DFT results

With SevenNet-0+D3(BJ) (machine-learned potential), we obtain for C8H18N2Se4 [C2/m] (remark: doubtful: it relaxed to a cell whose proportions differ from the given one's by over 8%) a formation energy per atom of -0.2 eV/atom.
With PBEsol, we obtain for AsLa2N [P4/nmm] a formation energy per atom of -1.4 eV/atom.
With vdW-DF3-opt2, we obtain for C18H10Cl2Sb2 [P21/c] (remark: doubtful: it includes the strain energy of another functional's geometry) a formation energy per atom of 0.1 eV/atom.
Calculations on LiNbO3-type zinc metastannate with SevenNet-0 (machine-learned potential) yield a formation energy per atom of -1.6 eV/atom.
Calculations on GaPd6 [R-3] with MACE-MPA-0 (machine-learned potential) yield a formation energy per atom of -0.2 eV/atom.
Calculations on BaAgPbGa2 [Imm2] with SevenNet-l3i5 (machine-learned potential) yield a formation energy per atom of -0.4 eV/atom.
With r2SCAN, we obtain for S2Se3Te3Ti4 [Pm] (remark: doubtful: it includes the strain energy of another functional's geometry) a formation energy per atom of -1.1 eV/atom.
Calculations on WRuIr2O8 [Cmm2] with r2SCAN yield a formation energy per atom of -1.3 eV/atom.
Calculations on Br3RbYb [Pm-3m] with r2SCAN yield a formation energy per atom of -2.4 eV/atom.
With MACE-MPA-0 (machine-learned potential), we obtain for BaO6PbTa2 [P4/mmm] a formation energy per atom of -2.6 eV/atom.
Calculations on As2CoRh [Pmn21] with PET-OMat-S (machine-learned potential) yield a formation energy per atom of -0.3 eV/atom.
With HSE06, we obtain for PtPd2Al [Fmmm] (remark: doubtful: it includes the strain energy of another functional's geometry) a formation energy per atom of -0.8 eV/atom.